Simulation summary

HfZrTiVS₈ in P2/m
functional: rev-vdW-DF2
ΔHf: -1.4 eV atom⁻¹